We ran DFT-LDA on Mo replacing vanadium (Mo_V) in NaCaVO4 (Cmcm, #63) (1 out of 4) (remark: doubtful) and found that its total magnetic moment per cell is 0.000 μB and its maximum spin magnetic moment on a single atom is 0.000 μB.
When a neutral Cs vacancy (site 1 of 2) in Cs2BaThS4 (P2/m) (32-atom cell) is calculated with r2SCAN meta-GGA (remark: doubtful), the total magnetic moment per cell is 0.495 μB and the maximum spin magnetic moment on a single atom is 0.043 μB.
When Bi substituting for Te (site 7 of 8) in Hg10SSeTe8 (P1) (1 in 16) is calculated with DFT-LDA (remark: doubtful: the moment doesn't fit the electron count, so bands are partly filled on this k-mesh), the total magnetic moment per cell is 0.539 μB and the maximum spin magnetic moment on a single atom is 0.171 μB.
When Tl replacing Cd (TlCd) in BeCd3Se4 (P-43m, #215) (1 out of 12) is calculated with r2SCAN meta-GGA, the total magnetic moment per cell is 0.926 μB and the maximum spin magnetic moment on a single atom is 0.176 μB.
We ran r²SCAN+D3(BJ) on a neutral P vacancy defect (VP) (site 4 of 6) in Ga2AlP3 (Cm, #8) (supercell of 36 atoms) and found that its total magnetic moment per cell is 1 μB and its maximum spin magnetic moment on a single atom is 0.179 μB.
We ran BLYP on Br replacing S (BrS) (site 1 of 4) in YInGeS4 (P2_1, #4) (1 out of 16) and found that its total magnetic moment per cell is 1 μB and its maximum spin magnetic moment on a single atom is 0.289 μB.
When a neutral Fr vacancy defect (VFr) in FrNiBr3 (P6_3/mmc, #194) (supercell of 30 atoms) is calculated with r²SCAN+rVV10, the total magnetic moment per cell is 11 μB and the maximum spin magnetic moment on a single atom is 1.472 μB.
We ran HSE06 hybrid DFT on As replacing O (AsO) in double perovskite MgLa2GeO6 (1 out of 18) (remark: doubtful) and found that its total magnetic moment per cell is 0.500 μB and its maximum spin magnetic moment on a single atom is 0.225 μB.
When Ti replacing Mg (TiMg) in zinc-blende magnesium selenide (F-43m, #216) (1 out of 27) is calculated with optB88-vdW, the total magnetic moment per cell is 1.996 μB and the maximum spin magnetic moment on a single atom is 1.540 μB.
We ran DFT (PBEsol) on Bi replacing Ni (BiNi) in HNiOF (R3m, #160) (1 out of 7) and found that its total magnetic moment per cell is 11 μB and its maximum spin magnetic moment on a single atom is 1.517 μB.
We ran optB88-vdW on Ca replacing Na (CaNa) in NaLi2LaBi2 (C2/m, #12) (1 out of 4) (remark: doubtful) and found that its total magnetic moment per cell is 0.000 μB and its maximum spin magnetic moment on a single atom is 0.000 μB.
We ran r2SCAN meta-GGA on neutral Li at an interstitial site (Li_i) in NaAcTe2 (R-3m, #166) (supercell of 28 atoms) (remark: doubtful) and found that its total magnetic moment per cell is 0.233 μB and its maximum spin magnetic moment on a single atom is 0.018 μB.
When Sb replacing Mn (SbMn) in Li2MnSnSe4 (I-4, #82) (1 out of 4) is calculated with BEEF-vdW (remark: doubtful: the moment doesn't fit the electron count, so bands are partly filled on this k-mesh), the total magnetic moment per cell is 4.366 μB and the maximum spin magnetic moment on a single atom is 4.248 μB.
When Zn replacing Cu (ZnCu) in Cs4Cu2SbBi (Amm2, #38) (x_Zn = 25%) is calculated with r²SCAN+D4, the total magnetic moment per cell is 0.989 μB and the maximum spin magnetic moment on a single atom is 0.094 μB.
When Ga replacing Si (GaSi) in a sheet of InSiTe3 (1 out of 6) is calculated with r²SCAN+rVV10, the total magnetic moment per cell is 1 μB and the maximum spin magnetic moment on a single atom is 0.048 μB.
We ran rVV10 on a neutral O vacancy defect (VO) in iron(III) oxybromide (P2/c, #13) (supercell of 24 atoms) (remark: doubtful) and found that its total magnetic moment per cell is 0.401 μB and its maximum spin magnetic moment on a single atom is 3.493 μB.